Relaxed structures from a DFT study of H2 adsorbed on Al-terminated θ-CuAl2(001) precovered with 6.8 I per nm²

They can include metastable forms and reference structures, such as a clean host or a free molecule. Learned potentials proposed many of the starting structures, and made any amorphous part.

A slab (Al64Cu24H2I10), relaxed in rev-vdW-DF2 with the first 48 atoms held:
100
Lattice="12.0884 0 0 0 12.0884 0 0 0 25" pbc="T T F"
Al 3.979 0.957 6
Al 10.023 0.957 6
Al 0.957 2.065 6
Al 7.001 2.065 6
Al 5.088 3.979 6
Al 11.132 3.979 6
Al 2.065 5.088 6
Al 8.11 5.088 6
Al 3.979 7.001 6
Al 10.023 7.001 6
Al 0.957 8.11 6
Al 7.001 8.11 6
Al 5.088 10.023 6
Al 11.132 10.023 6
Al 2.065 11.132 6
Al 8.11 11.132 6
Cu 0 0 7.218
Cu 6.044 0 7.218
Cu 3.022 3.022 7.218
Cu 9.066 3.022 7.218
Cu 0 6.044 7.218
Cu 6.044 6.044 7.218
Cu 3.022 9.066 7.218
Cu 9.066 9.066 7.218
Al 2.065 0.957 8.435
Al 8.11 0.957 8.435
Al 5.088 2.065 8.435
Al 11.132 2.065 8.435
Al 0.957 3.979 8.435
Al 7.001 3.979 8.435
Al 3.979 5.088 8.435
Al 10.023 5.088 8.435
Al 2.065 7.001 8.435
Al 8.11 7.001 8.435
Al 5.088 8.11 8.435
Al 11.132 8.11 8.435
Al 0.957 10.023 8.435
Al 7.001 10.023 8.435
Al 3.979 11.132 8.435
Al 10.023 11.132 8.435
Cu 0 0 9.653
Cu 6.044 0 9.653
Cu 3.022 3.022 9.653
Cu 9.066 3.022 9.653
Cu 0 6.044 9.653
Cu 6.044 6.044 9.653
Cu 3.022 9.066 9.653
Cu 9.066 9.066 9.653
Al 8.148 5.13 10.689
Al 0.908 8.149 10.709
Al 8.178 11.22 10.721
Al 3.932 0.95 10.798
Al 0.933 2.079 10.803
Al 5.162 3.918 10.781
Al 3.904 6.941 10.774
Al 2.044 11.122 10.829
Al 10.078 0.977 10.919
Al 11.106 3.99 10.856
Al 2.034 5.081 10.892
Al 10.02 6.996 10.864
Al 7 8.134 10.863
Al 11.1 10.01 10.939
Al 5.096 10.064 10.88
Al 7.066 2.072 10.957
Cu 6.004 0.127 12.146
Cu 3.022 3.029 12.117
Cu 6.076 6.078 12.092
Cu 12.052 6.058 12.103
Cu 9.04 9.013 12.124
Cu 2.982 9.064 12.066
Cu 9.149 2.938 12.246
Cu 0.001 12.014 12.191
Al 5.023 8.09 12.986
Al 0.766 3.832 13.061
Al 4.138 4.963 13.129
Al 7.198 10.281 13.109
Al 3.871 11.168 13.12
Al 7.514 4.418 13.207
Al 1.924 1.045 13.314
Al 1.59 7.461 13.268
Al 11.077 8.187 13.328
Al 9.994 11.089 13.335
Al 10.143 5.115 13.415
Al 8.074 7.069 13.428
Al 8.07 0.896 13.451
Al 4.652 1.767 13.513
Al 11.071 1.835 13.511
Al 1.134 10.152 13.45
I 5.874 3.741 15.173
I 2.902 6.206 15.242
I 5.415 9.733 15.163
I 10.191 9.611 15.616
I 2.929 1.681 15.797
I 11.108 5.29 15.843
I 7.431 0.647 16.013
I 11.143 1.364 16.037
I 7.513 6.945 16.013
I 1.798 10.081 15.99
H 4.821 7.713 18.204
H 4.174 7.996 18.464

A slab (Al64Cu24H2I10), relaxed in rev-vdW-DF2 with the first 48 atoms held:
100
Lattice="12.0884 0 0 0 12.0884 0 0 0 25" pbc="T T F"
Al 3.979 0.957 6
Al 10.023 0.957 6
Al 0.957 2.065 6
Al 7.001 2.065 6
Al 5.088 3.979 6
Al 11.132 3.979 6
Al 2.065 5.088 6
Al 8.11 5.088 6
Al 3.979 7.001 6
Al 10.023 7.001 6
Al 0.957 8.11 6
Al 7.001 8.11 6
Al 5.088 10.023 6
Al 11.132 10.023 6
Al 2.065 11.132 6
Al 8.11 11.132 6
Cu 0 0 7.218
Cu 6.044 0 7.218
Cu 3.022 3.022 7.218
Cu 9.066 3.022 7.218
Cu 0 6.044 7.218
Cu 6.044 6.044 7.218
Cu 3.022 9.066 7.218
Cu 9.066 9.066 7.218
Al 2.065 0.957 8.435
Al 8.11 0.957 8.435
Al 5.088 2.065 8.435
Al 11.132 2.065 8.435
Al 0.957 3.979 8.435
Al 7.001 3.979 8.435
Al 3.979 5.088 8.435
Al 10.023 5.088 8.435
Al 2.065 7.001 8.435
Al 8.11 7.001 8.435
Al 5.088 8.11 8.435
Al 11.132 8.11 8.435
Al 0.957 10.023 8.435
Al 7.001 10.023 8.435
Al 3.979 11.132 8.435
Al 10.023 11.132 8.435
Cu 0 0 9.653
Cu 6.044 0 9.653
Cu 3.022 3.022 9.653
Cu 9.066 3.022 9.653
Cu 0 6.044 9.653
Cu 6.044 6.044 9.653
Cu 3.022 9.066 9.653
Cu 9.066 9.066 9.653
Al 8.147 5.13 10.689
Al 0.908 8.149 10.709
Al 8.178 11.22 10.722
Al 3.932 0.95 10.797
Al 0.933 2.079 10.803
Al 5.162 3.918 10.781
Al 3.905 6.941 10.774
Al 2.043 11.122 10.829
Al 10.078 0.977 10.919
Al 11.106 3.99 10.856
Al 2.035 5.081 10.892
Al 10.02 6.996 10.864
Al 7 8.134 10.862
Al 11.099 10.01 10.939
Al 5.096 10.064 10.88
Al 7.066 2.072 10.957
Cu 6.004 0.128 12.146
Cu 3.022 3.03 12.117
Cu 6.075 6.078 12.092
Cu 12.052 6.058 12.103
Cu 9.039 9.013 12.124
Cu 2.982 9.064 12.067
Cu 9.148 2.939 12.246
Cu 0 12.014 12.19
Al 5.023 8.092 12.986
Al 0.766 3.832 13.06
Al 4.138 4.962 13.13
Al 7.197 10.281 13.109
Al 3.871 11.168 13.12
Al 7.515 4.42 13.208
Al 1.925 1.045 13.314
Al 1.59 7.461 13.268
Al 11.077 8.187 13.327
Al 9.994 11.089 13.334
Al 10.144 5.116 13.417
Al 8.073 7.071 13.429
Al 1.133 10.152 13.45
Al 8.071 0.897 13.451
Al 4.653 1.768 13.513
Al 11.071 1.836 13.511
I 5.875 3.741 15.174
I 2.899 6.202 15.242
I 5.413 9.735 15.163
I 10.19 9.611 15.616
I 2.933 1.677 15.797
I 11.104 5.29 15.845
I 7.433 0.648 16.012
I 11.145 1.364 16.037
I 7.51 6.947 16.014
I 1.797 10.079 15.99
H 4.75 7.738 18.242
H 4.092 8.026 18.463

A slab (Al64Cu24H2I10), relaxed in rev-vdW-DF2 with the first 48 atoms held:
100
Lattice="12.0884 0 0 0 12.0884 0 0 0 25" pbc="T T F"
Al 3.979 0.957 6
Al 10.023 0.957 6
Al 0.957 2.065 6
Al 7.001 2.065 6
Al 5.088 3.979 6
Al 11.132 3.979 6
Al 2.065 5.088 6
Al 8.11 5.088 6
Al 3.979 7.001 6
Al 10.023 7.001 6
Al 0.957 8.11 6
Al 7.001 8.11 6
Al 5.088 10.023 6
Al 11.132 10.023 6
Al 2.065 11.132 6
Al 8.11 11.132 6
Cu 0 0 7.218
Cu 6.044 0 7.218
Cu 3.022 3.022 7.218
Cu 9.066 3.022 7.218
Cu 0 6.044 7.218
Cu 6.044 6.044 7.218
Cu 3.022 9.066 7.218
Cu 9.066 9.066 7.218
Al 2.065 0.957 8.435
Al 8.11 0.957 8.435
Al 5.088 2.065 8.435
Al 11.132 2.065 8.435
Al 0.957 3.979 8.435
Al 7.001 3.979 8.435
Al 3.979 5.088 8.435
Al 10.023 5.088 8.435
Al 2.065 7.001 8.435
Al 8.11 7.001 8.435
Al 5.088 8.11 8.435
Al 11.132 8.11 8.435
Al 0.957 10.023 8.435
Al 7.001 10.023 8.435
Al 3.979 11.132 8.435
Al 10.023 11.132 8.435
Cu 0 0 9.653
Cu 6.044 0 9.653
Cu 3.022 3.022 9.653
Cu 9.066 3.022 9.653
Cu 0 6.044 9.653
Cu 6.044 6.044 9.653
Cu 3.022 9.066 9.653
Cu 9.066 9.066 9.653
Al 8.139 5.118 10.683
Al 0.92 8.144 10.704
Al 3.937 0.948 10.811
Al 0.935 2.081 10.805
Al 5.168 3.916 10.786
Al 3.928 6.982 10.835
Al 10.007 6.99 10.846
Al 6.994 8.135 10.803
Al 2.045 11.124 10.837
Al 8.166 11.205 10.783
Al 10.067 0.976 10.913
Al 11.105 3.993 10.85
Al 2.052 5.103 10.883
Al 11.12 10.017 10.916
Al 5.073 10.063 10.878
Al 7.067 2.056 10.978
Cu 3.033 3.038 12.11
Cu 6.057 6.101 12.085
Cu 12.038 6.07 12.109
Cu 9.06 9.03 12.096
Cu 2.989 9.08 12.081
Cu 6.014 0.094 12.188
Cu 9.139 2.962 12.247
Cu 0.005 12.034 12.18
Al 0.778 3.84 13.041
Al 4.109 4.999 13.12
Al 5.11 8.177 13.056
Al 7.072 10.118 13.073
Al 7.533 4.484 13.214
Al 3.888 11.16 13.179
Al 1.955 1.034 13.296
Al 1.579 7.497 13.269
Al 11.071 8.184 13.297
Al 10.038 11.091 13.322
Al 8.103 0.874 13.449
Al 10.157 5.125 13.448
Al 8.005 7.152 13.418
Al 4.684 1.803 13.512
Al 11.076 1.865 13.501
Al 1.14 10.201 13.491
H 7.846 9.785 14.857
H 7.533 10.498 14.991
I 5.894 3.822 15.174
I 2.768 6.141 15.245
I 4.862 9.718 15.332
I 10.281 9.47 15.608
I 2.962 1.738 15.775
I 10.933 5.29 15.921
I 7.349 0.683 16.011
I 11.096 1.361 16.02
I 7.342 7.139 15.981
I 1.553 10.303 16.091

A slab (Al64Cu24H2I10), relaxed in rev-vdW-DF2 with the first 48 atoms held:
100
Lattice="12.0884 0 0 0 12.0884 0 0 0 25" pbc="T T F"
Al 3.979 0.957 6
Al 10.023 0.957 6
Al 0.957 2.065 6
Al 7.001 2.065 6
Al 5.088 3.979 6
Al 11.132 3.979 6
Al 2.065 5.088 6
Al 8.11 5.088 6
Al 3.979 7.001 6
Al 10.023 7.001 6
Al 0.957 8.11 6
Al 7.001 8.11 6
Al 5.088 10.023 6
Al 11.132 10.023 6
Al 2.065 11.132 6
Al 8.11 11.132 6
Cu 0 0 7.218
Cu 6.044 0 7.218
Cu 3.022 3.022 7.218
Cu 9.066 3.022 7.218
Cu 0 6.044 7.218
Cu 6.044 6.044 7.218
Cu 3.022 9.066 7.218
Cu 9.066 9.066 7.218
Al 2.065 0.957 8.435
Al 8.11 0.957 8.435
Al 5.088 2.065 8.435
Al 11.132 2.065 8.435
Al 0.957 3.979 8.435
Al 7.001 3.979 8.435
Al 3.979 5.088 8.435
Al 10.023 5.088 8.435
Al 2.065 7.001 8.435
Al 8.11 7.001 8.435
Al 5.088 8.11 8.435
Al 11.132 8.11 8.435
Al 0.957 10.023 8.435
Al 7.001 10.023 8.435
Al 3.979 11.132 8.435
Al 10.023 11.132 8.435
Cu 0 0 9.653
Cu 6.044 0 9.653
Cu 3.022 3.022 9.653
Cu 9.066 3.022 9.653
Cu 0 6.044 9.653
Cu 6.044 6.044 9.653
Cu 3.022 9.066 9.653
Cu 9.066 9.066 9.653
Al 6.952 2.104 10.71
Al 2.134 5.176 10.723
Al 2.103 11.175 10.689
Al 9.949 0.898 10.775
Al 8.087 5.077 10.828
Al 9.975 6.994 10.798
Al 6.977 8.123 10.803
Al 11.206 9.962 10.781
Al 3.976 0.953 10.865
Al 0.956 2.09 10.861
Al 5.056 3.965 10.938
Al 11.141 4.019 10.879
Al 4.033 7.022 10.919
Al 5.063 10.035 10.855
Al 8.079 11.126 10.891
Al 1.022 8.117 10.957
Cu 0.03 0.035 12.092
Cu 6.009 0.015 12.103
Cu 2.995 2.97 12.124
Cu 9.026 3.019 12.067
Cu 12.049 6.171 12.147
Cu 9.066 9.074 12.117
Cu 6.045 5.97 12.19
Cu 3.105 8.985 12.246
Al 11.071 2.052 12.986
Al 1.151 4.235 13.111
Al 9.918 5.122 13.117
Al 6.81 9.876 13.058
Al 10.183 11.007 13.131
Al 1.471 10.467 13.207
Al 7.632 1.42 13.271
Al 5.032 2.145 13.331
Al 3.949 5.046 13.332
Al 7.973 7.085 13.309
Al 2.025 1.03 13.43
Al 2.028 6.943 13.45
Al 4.099 11.161 13.414
Al 7.182 4.112 13.453
Al 10.704 7.816 13.509
Al 5.027 7.88 13.513
I 8.941 0.157 15.242
I 11.448 3.7 15.168
I 11.921 9.788 15.174
I 4.14 3.575 15.616
I 8.996 7.702 15.791
I 5.048 11.351 15.845
I 1.456 0.911 16.011
I 7.834 4.027 15.995
I 1.399 6.697 16.012
I 5.114 7.42 16.042
H 7.534 10.203 18.134
H 7.937 10.463 18.713

A slab (Al64Cu24H2I10), relaxed in rev-vdW-DF2 with the first 48 atoms held:
100
Lattice="12.0884 0 0 0 12.0884 0 0 0 25" pbc="T T F"
Al 3.979 0.957 6
Al 10.023 0.957 6
Al 0.957 2.065 6
Al 7.001 2.065 6
Al 5.088 3.979 6
Al 11.132 3.979 6
Al 2.065 5.088 6
Al 8.11 5.088 6
Al 3.979 7.001 6
Al 10.023 7.001 6
Al 0.957 8.11 6
Al 7.001 8.11 6
Al 5.088 10.023 6
Al 11.132 10.023 6
Al 2.065 11.132 6
Al 8.11 11.132 6
Cu 0 0 7.218
Cu 6.044 0 7.218
Cu 3.022 3.022 7.218
Cu 9.066 3.022 7.218
Cu 0 6.044 7.218
Cu 6.044 6.044 7.218
Cu 3.022 9.066 7.218
Cu 9.066 9.066 7.218
Al 2.065 0.957 8.435
Al 8.11 0.957 8.435
Al 5.088 2.065 8.435
Al 11.132 2.065 8.435
Al 0.957 3.979 8.435
Al 7.001 3.979 8.435
Al 3.979 5.088 8.435
Al 10.023 5.088 8.435
Al 2.065 7.001 8.435
Al 8.11 7.001 8.435
Al 5.088 8.11 8.435
Al 11.132 8.11 8.435
Al 0.957 10.023 8.435
Al 7.001 10.023 8.435
Al 3.979 11.132 8.435
Al 10.023 11.132 8.435
Cu 0 0 9.653
Cu 6.044 0 9.653
Cu 3.022 3.022 9.653
Cu 9.066 3.022 9.653
Cu 0 6.044 9.653
Cu 6.044 6.044 9.653
Cu 3.022 9.066 9.653
Cu 9.066 9.066 9.653
Al 0.901 2.108 10.706
Al 8.153 5.169 10.744
Al 8.152 11.179 10.688
Al 3.91 0.9 10.784
Al 2.05 5.083 10.833
Al 3.965 7.006 10.806
Al 0.932 8.111 10.786
Al 5.137 9.988 10.788
Al 11.126 10.011 10.794
Al 10.052 0.965 10.92
Al 7.017 2.095 10.867
Al 5.101 4.021 10.888
Al 11.095 3.959 10.934
Al 10.039 7.018 10.868
Al 7.026 8.121 10.918
Al 2.064 11.105 10.892
Cu 6.071 0.05 12.094
Cu 2.975 3.011 12.066
Cu 0.002 12.069 12.066
Cu 9.076 2.96 12.177
Cu 12.037 5.972 12.168
Cu 5.982 6.179 12.171
Cu 3.047 9.041 12.204
Cu 9.1 9.027 12.172
Al 5.027 2.063 13
Al 0.75 9.826 12.992
Al 7.194 4.235 13.133
Al 1.98 6.934 13.101
Al 1.625 1.349 13.235
Al 3.877 5.052 13.189
Al 7.576 10.554 13.227
Al 4.282 10.892 13.25
Al 9.971 5.084 13.293
Al 10.165 11.175 13.329
Al 1.019 4.006 13.394
Al 8.05 7 13.395
Al 8.036 1.093 13.471
Al 10.936 7.904 13.465
Al 11.058 2.048 13.566
Al 4.574 7.673 13.713
H 1.061 7.019 14.81
H 1.797 7.084 15.107
I 2.976 0.15 15.241
I 5.375 3.756 15.199
I 6.059 9.879 15.227
I 11.137 0.046 15.701
I 10.173 3.923 15.68
I 1.78 4.064 15.922
I 7.62 6.723 15.969
I 11.061 8.168 16.049
I 7.514 1.097 16.053
I 3.833 7.404 16.299
